Simulation summary

Ba$_2$NdWO$_6$ [C2/m, No. 12] / r2SCAN+U / nearest-neighbour bond length d(W–O): 1.92 angstrom / nearest-neighbour bond length d(Nd–O): 2.33 angstrom / nearest-neighbour bond length d(Ba–O): 2.76 angstrom
Y$_2$Ni$_3$IrSi$_4$ [P$\bar{4}$m2, No. 115] / r2SCAN meta-GGA / Fermi-level density of states: 0.43 per eV per atom
Mg$_4$ZrAu$_5$ [P4/mmm, No. 123] / r2SCAN meta-GGA / reflectivity for light of wavelength 450 nm: 69 % / reflectivity for light of wavelength 550 nm: 77 % / reflectivity for light of wavelength 633 nm: 78 % / reflectivity for light of wavelength 650 nm: 78 %
PbPuO5 [C2/c] / r2SCAN meta-GGA / heat of formation: -1.72 eV per atom
Y$_3$Ir$_2$In$_4$ [P$\bar{6}$, No. 174] / r2SCAN meta-GGA / perceptual lightness L*: 77 / CIE a*: 0.00 / CIELAB yellow-blue coordinate b*: 1 / CIE 1976 a,b chroma: 2
Er2Co3Ge5 [C2/c] / r2SCAN meta-GGA / elastic stiffness constant C$_{44}$: 80.5 GPa / elastic stiffness constant C$_{55}$: 62.4 GPa / elastic stiffness constant C$_{66}$: 84.5 GPa / elastic stiffness constant C$_{15}$: 14.8 GPa / elastic stiffness constant C$_{25}$: 0.3 GPa / elastic stiffness constant C$_{35}$: -0.5 GPa
HgB4O7 [Pmn21] / r2SCAN meta-GGA / compression modulus: 144 GPa
Sr$_3$Au$_4$Sn$_7$ [C2/m, No. 12] / r2SCAN meta-GGA / avg. Bader vol. (Sr): 19.6 Å3 / avg. Bader vol. (Au): 28.6 Å3 / avg. Bader vol. (Sn): 26.7 Å3